Computed values

Formula; Functional; Energy relative to the P31c structure [meV/atom]
cubic spinel Ge3N4; DFT-PBEsol; 55.26